Electrons in C3H5LiO2 (space group P21/c) was studied in r²SCAN with spin–orbit coupling, where its Seebeck coefficient α for a doping density of 1e+18/cm³ at 900 K equals -766 μV/K, its Seebeck coefficient α for a doping density of 1e+19/cm³ at 900 K equals -568 μV/K, its Seebeck coefficient α for a doping density of 1e+20/cm³ at 900 K equals -370 μV/K and its Seebeck coefficient α for a doping density of 1e+21/cm³ at 900 K equals -178 μV/K.
Within r²SCAN, YAgCr2O8 (space group I-4) (calculated at 300 K) is found to have a phonon frequency below which 50% of the heat is carried for a grain size of 100 nm of 68 1/cm and a phonon frequency below which 90% of the heat is carried for a grain size of 100 nm of 329 1/cm.
Within r²SCAN+U+rVV10, MoO(PO4) (space group P4/n) (calculated at 300 K) is found to have a frequency at 50% cumulative lattice thermal conductivity of 75 1/cm and a frequency at 90% cumulative lattice thermal conductivity of 236 1/cm.
LaPdP (space group P6_3/mmc) was studied in r²SCAN, where its relative increase in electrical resistivity with temperature at 300 K equals 0.36 % per K, its electrical resistivity at 77 K equals 10 μΩ cm, its ρ_wire (8 nm, 300 K, best of three axes) equals 100 μΩ cm, its current-weighted average electron MFP ⟨ℓ⟩ at 300 K equals 13 nm, its transport relaxation time τtr (Drude model, 300 K) equals 26 fs and its electronic heat conductivity λe at 300 K by the Wiedemann–Franz–Lorenz law equals 11 W/mK.
SrAlB3O7 (space group Cmme) (calculated at 300 K) was studied in r²SCAN, where its lattice contribution to the thermal conductivity parallel to a equals 12 W/mK, its b-axis lattice thermal conductivity equals 12 W/mK and its lattice thermal conductivity along the c axis equals 12 W/mK.
Within r²SCAN, In3AlP4 (space group P-43m) is found to have a cv at 298 K of 0.356 J g⁻¹ K⁻¹.
MnHfSnO6 (space group P4_2nm) (calculated at 300 K) was studied in r²SCAN+U, where its a-axis lattice thermal conductivity of a single 100 nm grain equals 8.9 W/mK, its phonon thermal conductivity in the b direction inside one 100 nm grain equals 8.9 W/mK and its lattice thermal conductivity along the c axis within a single 100 nm grain equals 6.6 W/mK.
Li4Sr3Ge2N6 (space group C2/m) (calculated at 600 K) was studied in r²SCAN, where its 3rd-order/2nd-order force ratio in percent for thermal displacements with classical statistics equals 25, its four-phonon share of heat-carrying phonon scattering in per cent equals 18 and its 100 × κC/(κP + κC) equals 36.